First-principles data

1. ordered Ge<sub>0.25</sub>Si<sub>0.75</sub> (P-4m2), (001) biaxial strain, ε = +0.75%: GGA-PBEsol volume per atom 20.8 Å^3/atom
2. NaAgTe (P6<sub>3</sub>/mmc): r²SCAN hole effective mass m<sub>h</sub>* harmonically averaged over directions 0.161 m0